DFT results

AuLa$_{2}$Ge$_{3}$ (C2/m); r2SCAN meta-GGA; Fermi-level DOS including spin-orbit effects 0.48 per eV per atom
Au$_{2}$Tb$_{5}$Sb (I4/mcm); r2SCAN meta-GGA; Fermi-level DOS including spin-orbit effects 0.80 per eV per atom
Pt$_{2}$Sr$_{2}$Ge (C2/c); r2SCAN meta-GGA; Fermi-level DOS including spin-orbit effects 0.43 per eV per atom
Bi$_{2}$ZnMg$_{2}$ (P3m1); r2SCAN+rVV10; Fermi-level DOS including spin-orbit effects 0.17 per eV per atom
HfCoRhCu (Pmmm); r2SCAN meta-GGA; Fermi-level DOS including spin-orbit effects 0.38 per eV per atom; cohesive energy E$_{c}$ including the spin-orbit interaction 5.36 eV atom⁻¹
silver tellurate (C2/m); r2SCAN meta-GGA; Fermi-level DOS including spin-orbit effects 0.06 per eV per atom
CdPt$_{5}$Ge (P4/mmm); r2SCAN meta-GGA; Fermi-level DOS including spin-orbit effects 0.65 per eV per atom
MnInSn2Se5 (Cmc2_1); r2SCAN+rVV10; Fermi-level DOS including spin-orbit effects 0.15 per eV per atom